Calculated properties

Q: What does LC-ωPBE-D3(BJ)/SMD//B3LYP-D4 give for the aqueous oxidation of the Si-H bond of Si(CH3)3-H (a cluster model of hydrogen-rich SiC or SiCO) by peracetic acid (3 further explicit waters, etchant at 1 mol/L, one-step oxidation) (remark: this method missed its lab check; the change with temperature is unreliable; B3LYP-D4 and ωB97M-V disagree, so the saddle may be misplaced)?
A: The log₁₀(k_TST/s⁻¹) per bond (80 °C, [etchant] = 1 M) is -10.1.

Task: estimate the PBEsol ΔSCF on r2SCAN+rVV10 geometries result for a surface Rh atom (bonded to H and 9 Rh, and to Si of the adsorbate; 0.1 Å above the adsorbate-free surface's top heavy atom; one of 3 alike) beside reacted SiH3(NEt2) (split into C4H10NSi (on Rh) and 3 × H (on Rh)) on adsorbate-free Rh(111) (at a coverage of 1.01/nm²) (remark: its lab check passed, but had no case like this; other products may be lower).
Answer: binding energy of the Rh 3d5/2 photoemission line (zero at the Fermi level, calibrated using one measured line) 306.97 eV and Rh 3d5/2 binding energy shift relative to the substrate peak -0.24 eV

Q: What does r2SCAN meta-GGA give for Pt diffusion along the coincidence interface of Cu(111) with N-terminated WC-type TaN(0001) (matched at 4:3 surface cells, rotated by 30°, TaN strained by -0.6% and -0.6%) (remark: this method missed its lab check; an idealized interface)?
A: The diffusion barrier of the Pt_CuV_Cu pair along [1̄01] is 1.61 eV and the diffusion barrier of the Pt_CuV_Cu pair along [12̄1] is 1.61 eV.

Task: estimate the r2SCAN meta-GGA result for polar orthorhombic ZrO₂ (space group Pca2_1) with 6.25% of the cations replaced by Ta and 3.12% of the anions replaced by N (zero stress, single Zr₃₀Ta₂O₆₂N₂ SQS, homogeneous polarization switching via the tetragonal phase) (remark: the same calculation in r2SCAN+rVV10 missed its lab check; real films switch at far lower fields).
Answer: homogeneous-switching coercive field from the path's steepest slope, forward 8.2 MV/cm and intrinsic coercive field from max. dE/dP along the path, backward switching 11.2 MV/cm

Task: estimate the r2SCAN+rVV10 result for the etch step (*Ge)2GeF2 + H2O(g) → (*Ge)GeF2(OH) + *GeH (H2O breaking the Ge-Ge back bond; once the site has reacted with 1 HF) on Ge(111), with one H on each top Ge atom (1.25 nm² cell).
Answer: barrier ZPE correction (referenced to the adsorbed initial state) -0.13 eV, ZPE correction to E_TS (referenced to the separated reactants) -0.05 eV, zero-point energy correction to the adsorption energy prior to reaction 0.07 eV and ZPE correction to the reaction energy (separated reactants → product) -0.01 eV

Q: What does PBEsol on r2SCAN geometries give for Zn substituting for Ti (ZnTi) in TiSi₂ (space group Cmcm) (remark: not checked against measurements)?
A: The Zn impurity formation energy, referenced to bulk Zn and bulk Ti is 4.16 eV.

Q: What does r2SCAN meta-GGA give for a Zn atom (bonded to 4 O and 1 H; to 4 O without the defect; 1.87 Å from the defect) at an O vacancy holding one H (charge +1; as H on metal; the missing O was bonded to 3 In and 2 Zn; nearest metals Zn at 1.9 Å, In at 2.1 Å, In at 2.5 Å, In at 2.7 Å and Zn at 2.7 Å) in amorphous In-Zn oxide (In:Zn = 1:2) (remark: not checked against measurements; a learned potential made the glass; without the cell's charged background, about 0.2 eV higher per unit of positive charge; with the core hole its sign may differ)?
A: The initial-state chemical shift of the Zn 1s binding energy from its mean in the defect-free film is 0.10 eV and the initial-state ΔBE(Zn 1s) vs. the same atom without the defect is 0.06 eV.

Task: estimate the r2SCAN on HSE06 geometries result for W substituting for Hf next to Ca substituting for Hf (WHf–CaHf) in monoclinic HfO₂ (charge -1, spin 1/2, about C1 symmetry, nucleus: O with 1 W at 1.90 Å, 1 Hf at 2.07 Å and 1 Ca at 2.38 Å, 1.9 Å from the atom with the most spin).
Answer: local spin population from Voronoi analysis 0.057 electrons

Q: What does rev-vdW-DF2 give for incoming H atom adsorbed on Ru(0001) with 2.9 CH₂CHCH₂ per nm² already on the surface (surface cell area 1.02 nm²)?
A: The smallest bond length between H of the adsorbate and Ru of the surface is 1.85 angstrom.

Q: What does transition-state theory with Eckart tunneling on ωB97M-V//ωB97X-D3(BJ) give for GeClF₃ + HF → GeF₄ + HCl (gas-phase protonolysis) (remark: this method missed its lab check on rates)?
A: The log₁₀ reaction probability per collision (100 °C, high-pressure limit) is -16.7, the log₁₀ reaction probability per collision (200 °C, high-pressure limit) is -14.1, the log₁₀ reaction probability per collision (300 °C, high-pressure limit) is -12.3 and the log₁₀ reaction probability per collision (400 °C, high-pressure limit) is -11.1.

Q: What does r2SCAN+rVV10 give for the HfSSe/HfS₂ heterobilayer, HfSSe top layer (Se-Hf-S from below) offset by 5/12 of the cell's long diagonal from AbC CaB stacking (bottom-up stacking notation with anions in capitals, lattice-matched by strain, the AbC AbC registry lies at 1/3) (remark: not checked against measurements)?
A: The ΔE_stack vs. AbC AbC is 11.11 meV per unit cell, the interlayer spacing d (between the facing atomic planes) is 3.152 angstrom and the electrostatic potential offset between vacuum plateaus (top minus bottom) is 30.3 mV.

Q: What does PBEsol on r2SCAN geometries give for Pd migration by the vacancy mechanism in RuAl (space group Pm-3m) (starting from Pd on Al's site and a vacancy of Al, whose lowest pair has Pd moved to Ru's site) (remark: not checked against measurements; a structure wasn't relaxed in its final electronic state; a lower, disordered structure isn't counted; an upper bound; activation energies built on it missed their lab check)?
A: The migration barrier in all three dimensions is 3.40 eV and the energy of the highest solute–vacancy exchange transition state above the lowest-energy solute–vacancy pair is 1.19 eV.

Q: What does r2SCAN meta-GGA give for the Al_Si defect near the interface of SiO₂ with the polar faces of Al₀.₂₅Ga₀.₇₅N (interface 2, Al₀.₂₅Ga₀.₇₅N (0001̄) (N face)/amorphous SiO₂, d = 5.7 Å into the SiO₂, site bonded to 4 O atoms) (remark: one site in one model; shallow levels aren't counted)?
A: The energetically favoured charge state with E_F at the top of the Al₀.₂₅Ga₀.₇₅N valence band is 0.00 e and the stable charge state for the Fermi level at the Al₀.₂₅Ga₀.₇₅N conduction band minimum is -1 e.

Task: estimate the ωB97M-V//ωB97X-D3(BJ) result for the product complex of the gas-phase abstraction Pt(CH3)3Cp + O → Pt(CH2)(CH3)2Cp + OH (triplet) (remark: not checked against measurements).
Answer: relative enthalpy at 298 K (vs. separated reactants) -38.4 kJ/mol

Task: estimate the HISS result for interstitial H near the interface of nitrided SiO2 on 4H-SiC(11-20) (6.8 Å into the 4H-SiC from interface 2, bonded to 1 C at charge +1, bonded to 4 Si at charge -1) (remark: one site in one model; a metastable level in HSE06; its depth differs with its charge; the same calculation in HSE06 missed its lab check).
Answer: thermodynamic charge-state transition energy (0/-1) measured from the valence band top of 4H-SiC 1.52 eV

Task: estimate the ωB97M-V/SMD//B3LYP-D4 result for the aqueous cleavage of the Hf-O bond of Hf(OH)3-OY(OH)2(H2O) (a cluster model of doped or mixed HfO2) by acid hydrolysis with H3O⁺ (microsolvated by 3 additional H2O, c(etchant) = 1 mol/L, bond hydrolysis) (remark: this method missed its lab check; includes the metal's uptake of water; the metal may hold too few waters; forms with a further bridge, which can be much lower, were left out).
Answer: E_el(reactant complex) − E_el(separated reactants) -239.0 kJ/mol

Task: estimate the HSE06 on r2SCAN+rVV10 geometries result for GaN with dual cation substitution by Mg (16.7%) and Ti (16.7%) in the layered-hexagonal (h-BN-type) phase, layers held planar (ε_xx = ε_yy = -2% referred to the wurtzite phase's (0001) plane, one SQS realization, Ga₃₂Mg₈Ti₈N₄₈) (remark: this method missed its lab check).
Answer: calculated band gap (counting any defect levels) 2.39 eV

Task: estimate the HSE06-D3(BJ)//r2SCAN+rVV10 result for the ligand transfer O* + COF2 → O-COF* + F*, which hands F to a top Al atom (originally bonded to 3 O) on pristine α-Al₂O₃(0001) (1.37 nm² surface cell) (remark: not checked against measurements; a barrierless path may exist; a higher saddle may lie on the way; the saddle covers only a later part of the step).
Answer: forward activation barrier starting from the adsorbed reactant 0.40 eV and energy of the TS referenced to the separated reactants -0.80 eV

Task: estimate the ωB97M(2) with measured sublimation enthalpies result for the reaction 3 AlH3(N(CH3)3)(g) + IrF6(g) → Ir(s) + 3 AlHF2(g) + 3 N(CH3)3(g) + 3 H2(g) (remark: the same calculation in ωB97M-V missed its lab check).
Answer: change in enthalpy on reaction, ΔH, at 298 K -13.44 eV

Task: estimate the binary-encounter-Bethe (BEB) theory on G0W0 levels//ωB97X-D3(BJ) result for gaseous SiMe2(SiH3) (name: dimethyl(silyl)silicon) (remark: not checked against measurements).
Answer: total ionization cross section at an incident electron energy of 50 eV 15.0 Å², total ionization cross section at an incident electron energy of 70 eV 15.1 Å², total ionization cross section at an incident electron energy of 100 eV 14.1 Å², total ionization cross section at an incident electron energy of 200 eV 10.6 Å², total ionization cross section at an incident electron energy of 500 eV 5.90 Å² and total ionization cross section at an incident electron energy of 1000 eV 3.51 Å²

Q: What does binary-encounter-Bethe (BEB) theory on G0W0 levels//ωB97X-D3(BJ) give for gaseous In(NCO)2 (name: bis(isocyanato)indium) (remark: not checked against measurements)?
A: The peak position of the electron-impact ionization cross section is 90 eV.

Q: What does optB88-vdW on rev-vdW-DF2 geometries give for an ordered monolayer of the carboxylic acid C13H23F3O2 (R-COOH → RCOO* + ½ H2, R = 12,12,12-trifluorododecyl) on bare Ni(111) substrate (Γ = 4.81 molecules nm⁻², 1/cell) (remark: not checked against measurements; uncertain by about 0.2 μB)?
A: The adsorbate-induced shift in the spin moment of the FM slab is 0.2 μB per molecule.

Task: estimate the HSE06 hybrid DFT result for vacancy-mediated Si diffusion on the Zn sublattice in zinc-blende ZnS (path: the lowest for long-range travel, charge 0) (remark: not checked against measurements).
Answer: migration barrier 2.37 eV, ΔV_m (> 0 if the migration barrier rises under compression) -9.1 Å^3, dE_m/dε for in-plane biaxial strain, (001) plane (ε > 0 in tension, min. over orientations) -52 meV/%, dE_m/dε for in-plane biaxial strain, (001) plane (ε > 0 in tension, max. over orientations) 158 meV/%, smallest signed change in migration barrier per unit tensile strain over all orientations, uniaxial stress along [110] -30 meV/% and maximum strain derivative of the migration barrier over orientations, uniaxial stress along [110] (tensile strain positive) 81 meV/%

Task: estimate the TASK on r2SCAN geometries result for InGaZnO₄:Si (R3m) at a doping concentration of 4.9×10²⁰ cm⁻³ (4% of Zn replaced) (crystal with separate Ga and Zn layers, neutral dopants in a periodic supercell, undoped r2SCAN lattice parameters, C_s site symmetry, without SOC) (remark: the same calculation in HSE06 missed its lab check).
Answer: m*_opt ∥ c (undoped host, rigid bands, same n) 0.444 m_e and optical effective mass normal to c of the undoped host at the same electron density in the rigid-band approximation 0.415 m_e